DFT results

compound; case; method; remark; isotropic ¹⁷O hyperfine coupling a [MHz]; axial ¹⁷O hyperfine coupling b (A∥ = a + 2b) [MHz]; quadrupole coupling eQVzz/h of ¹⁷O [MHz]; net spin on the atom (in its Voronoi cell) [electrons]
ferroelectric orthorhombic HfO₂; Ti at the Hf position next to an O interstitial, charge +1, spin 1/2, about C1 symmetry, nucleus: O with 3 Hf at 2.05 to 2.13 Å and 1 Ti at 2.70 Å, 2.52 Å from the atom with the most spin; PBEsol on HSE06 geometries; "this charge is never the stable one; the electron may be partly the host's own"; -7.93; -5.78; -1.20; 0.035